| Compound | Symmetry | Theory | Real part of the dielectric constant at a wavelength of 633 nm | Dielectric loss factor ε″ at 633 nm wavelength |
|---|---|---|---|---|
| Y3MgAgAu2In2 | Amm2 | r²SCAN | -3.9 | 19 |
| TaNb5C6 | C2/m | r²SCAN | -3.3 | 9.6 |
| HfPd7P2 | I4/mmm | r²SCAN | 6.7 | 26 |
| ScPd4Ga | C2/m | r²SCAN | -0.94 | 19 |
| SrMo4O12 | Im-3m | r2SCAN+U | 1.9 | 0.28 |
| Mg4Au2In5 | P2/m | r²SCAN | -30 | 17 |
| IrPdGe2 | Pmc2_1 | r²SCAN | 7.2 | 19 |
| PtSi2 | Cmce | r²SCAN | 6.5 | 14 |
| Er2RuIn | P4/mmm | r²SCAN | 0.71 | 18 |
| V4N3 | I4/mmm | r²SCAN | -3.7 | 28 |
| KCuZrTeS2 | Cmcm | r2SCAN+rVV10 | 7.9 | 8.5 |
| Y5Rh4Ir | P4/mmm | r²SCAN | -5.8 | 9.1 |
| Y6Cu5 | Immm | r²SCAN | -4.3 | 8.5 |
| CaZnSn | Pnma | r²SCAN | 14 | 26 |
| PdGa3 | Cmcm | r²SCAN | -4.9 | 32 |
| Ti2Pd3Pt3 | P6_3/mmc | r²SCAN | 14 | 43 |
| Zr2PdPtCu2Al2 | P-4m2 | r²SCAN | 0.36 | 14 |
| ordered Ta0.5Nb0.5MoB2 | Amm2 | r²SCAN | 0.21 | 18 |
| La4Ni4Bi3Sb5 | P-4m2 | r2SCAN+rVV10 | 2.3 | 12 |
| MoMn4Ru | F-43m | r²SCAN | 4.7 | 32 |
| Li7Mg | Fm-3m | r²SCAN | -10 | 1.9 |
| Ti4TaNb2 | P-1 | r²SCAN | -4.3 | 18 |
| Sr2Pd5Sn4 | Fmmm | r²SCAN | -2.6 | 11 |
| SrAu2InGa | P4/nmm | r²SCAN | -15 | 15 |
| Rb2AgPbF6 | Fm-3m | r²SCAN | 0.14 | 0.14 |
| LaNiIn | P-62m | r²SCAN | -4.1 | 20 |
| PdBiSb | Pmn2_1 | r2SCAN+rVV10 | -6.4 | 32 |
| FeCo3Al2 | P4/mmm | r²SCAN | 4.9 | 23 |
| ordered Sr0.5Ca0.5Pd | Amm2 | r²SCAN | -2.4 | 12 |
| ZrRhPdGa | F-43m | r²SCAN | 6.3 | 11 |
| Sr6Sn2Si | P-62m | r²SCAN | 3.8 | 20 |
| YAg2Sn2 | P4/nmm | r²SCAN | -2.4 | 25 |